Within GGA-PBE, InGa5As2PSb3 (Cm) is found to have an average distance from As to its 4 nearest neighbors of 2.572 angstrom and an average distance from P to its 4 nearest neighbors of 2.501 angstrom.
Ga2AlAs3 (Cc) was studied in r²SCAN, where its average distance from As to its 4 nearest neighbors equals 2.456 angstrom.
Within GGA-PBE, ordered Ga0.75Al0.25As0.5P0.25Sb0.25 (Pm, no. 6) is found to have an average distance from As to its 4 nearest neighbors of 2.508 angstrom and an average distance from P to its 4 nearest neighbors of 2.434 angstrom.
Within GGA-PBEsol, InGa4Al3SbAs7 (Pm) is found to have an average distance from As to its 4 nearest neighbors of 2.488 angstrom and an average distance from Sb to its 4 nearest neighbors of 2.617 angstrom.